First-principles data

compound	space group	theory	result
Sc₂PdGa₂	P4/mbm	r2SCAN	dNN(Ga–Ga) 2.53 Å; dNN(Pd–Ga) 2.60 Å; dNN(Sc–Ga) 2.75 Å
Ni2SeS3	P-3m1	r2SCAN+rVV10	dNN(Ni–S) 2.24 Å; dNN(Ni–Se) 2.39 Å
Sr₂Ga₃Si	P-6m2	r2SCAN	dNN(Ga–Ga) 2.45 Å; dNN(Ga–Si) 2.45 Å; dNN(Sr–Ga) 3.39 Å
PuMgSbI	R-3m	r2SCAN+rVV10	dNN(Mg–Sb) 2.81 Å; dNN(Pu–I) 3.23 Å
KLi₃GeO₄	P-1	r2SCAN	dNN(Ge–O) 1.76 Å; dNN(Li–O) 1.90 Å; dNN(K–O) 2.69 Å
Hg2OI	C2/c	r2SCAN+rVV10	dNN(Hg–O) 2.13 Å; dNN(Hg–I) 3.07 Å
AgCu3Ta4O12	Im-3	r2SCAN	dNN(Ta–O) 2.00 Å; dNN(Cu–O) 2.10 Å; dNN(Ag–O) 2.71 Å
MoRu₅Ga₄	P4/mmm	r2SCAN	dNN(Ru–Ga) 2.56 Å; dNN(Mo–Ru) 2.65 Å
Sc8P3Te4S	R-3m	r2SCAN	dNN(Sc–P) 2.61 Å; dNN(Sc–S) 2.65 Å; dNN(Sc–Te) 2.96 Å
WNiRh2	Pmmn	r2SCAN	dNN(Ni–Rh) 2.61 Å; dNN(W–Rh) 2.61 Å
Fr₃Be₂F₈	R-3m	r2SCAN	dNN(Be–F) 1.54 Å; dNN(Fr–F) 3.08 Å
NbFeNiAl	F-43m	r2SCAN	dNN(Fe–Al) 2.58 Å; dNN(Nb–Fe) 2.58 Å; dNN(Nb–Ni) 2.58 Å